{"formula": "Ni2PtFe", "sg": "Cmmm, No. 65", "case": "neutral vacant Fe site (Va_Fe), 32-atom supercell", "xc": "DFT-PBEsol", "density of states within about 0.4 eV of the Fermi energy [states/eV per atom]": 1.014, "DOS spin polarization near EF [%]": -50.48, "total spin magnetic moment of the cell [μB]": 33.47, "highest spin moment of any atom [μB]": 3.005}